Calculations on ScNaSe₂O₆ [Pnma, #62] (+6.75% shear deformation between [010] and [100]) with DFT-PBEsol yield a hole conductivity effective mass (directional harmonic mean) of 1.824 mₑ, a strain energy per atom of 0.825 meV atom⁻¹ and a shear component of the stress tensor of 0.930 GPa.
With DFT (LDA), we obtain for Li8HfO6 [R-3] a hole conductivity effective mass (directional harmonic mean) of 1.191 mₑ.
Calculations on BaPb3Al2Nb2O12 [I4mm] with RPBE (remark: doubtful) yield a hole conductivity effective mass (directional harmonic mean) of 0.932 mₑ.
With DFT-PBEsol, we obtain for wurtzite MgTe ((0001) biaxial strain, ε = +1%) a hole conductivity effective mass (directional harmonic mean) of 0.391 mₑ.
Calculations on Ga₂PAs [Pmn2₁, #31] with DFT-PBEsol yield a hole conductivity effective mass (directional harmonic mean) of 0.153 mₑ, a Voigt–Reuss–Hill shear modulus of 48.09 GPa, a Hill-averaged Young's modulus of 119.4 GPa, a Poisson's ratio from the Hill-averaged bulk and shear moduli of 0.241 and a Vickers hardness (empirical model) of 7.262 GPa.
Calculations on SnGeSi2O8 [Pm] (+0.8% uniaxial strain along [001]) with DFT-r2SCAN yield a hole conductivity effective mass (directional harmonic mean) of 1.418 mₑ, a strain energy per atom of 0.390 meV atom⁻¹ and a uniaxial stress σ (positive in tension) of 1.972 GPa.
Calculations on SnCdO₂ [P4/nmm, #129] (1 GPa) with optB88-vdW yield a hole conductivity effective mass (directional harmonic mean) of 0.851 mₑ.
With DFT (LDA), we obtain for W₄S₃Se₅ [P3m1, #156] ((0001) biaxial strain, ε = -2%) a hole conductivity effective mass (directional harmonic mean) of 1.028 mₑ.
Calculations on Mg3CdHgSSe4 [Pm] with DFT-PBEsol yield a hole conductivity effective mass (directional harmonic mean) of 0.261 mₑ.
Calculations on ilmenite SnCdO₃ [R3̄, #148] with DFT-PBEsol (remark: doubtful) yield a hole conductivity effective mass (directional harmonic mean) of 2.544 mₑ.
Calculations on Al₂NP [P6̄m2, #187] with r²SCAN+rVV10 (remark: doubtful) yield a hole conductivity effective mass (directional harmonic mean) of 1.195 mₑ.
With DFT-PBEsol, we obtain for Ge₂SiN₄ [Cc, #9] (+1.12% shear deformation between [010] and [001]) (remark: doubtful) a hole conductivity effective mass (directional harmonic mean) of 1.390 mₑ.